Calculated properties

formula, case, method, result
the first transition state in the aqueous oxidation of the Si-H bond of Si(SiH3)2(OH)-H (a cluster model of silicon) by H2O2 with HF, "3 further explicit waters, etchant at 1 mol/L, its parts already together, multistep oxidation; at this point: Si-O forms and H transfer", B3LYP-D4/C-PCM, Si(central)–H(leaving) bond length 1.491 Å; unsigned wavenumber of the imaginary mode 147 cm-1; length of the forming Si–O bond 1.968 Å; bond angle between the attacking and departing groups 80 degrees
TS of the ligand exchange SiH₃N(CH₃)₂(g) + BBr₃(g) → SiH₂BrN(CH₃)₂(g) + BHBr₂(g), reaction path with 2S+1 = 1, ωB97X-D3(BJ), interatomic distance R(Si-H) of the cleaving bond 1.92 Å; order of the breaking silicon-hydrogen bond from Mayer analysis 0.26; interatomic distance R(B-Br) of the cleaving bond 2.06 Å; order of the breaking boron-bromine bond from Mayer analysis 0.91; length of the forming Si–Br bond 2.63 Å; forming-bond Si-Br Mayer BO 0.46